First-principles data

1. hydroxylated monoclinic ZrO2(-111), with 4.5 bridging OH per nm², F atom (bonded to Zr of the surface; accepting an H bond from O; one of 2 alike) of reacted F2 (split into 2 × F (on Zr)), coverage 0.75 per nm²: r2SCAN+rVV10 (remark: other products may be lower) d(F–Zr_surf) 1.99 Å, acceptor···H separation in the H bond accepted from O–H 1.89 Å, height z (z = 0 at the top heavy atom of the adsorbate-free surface) 0.2 Å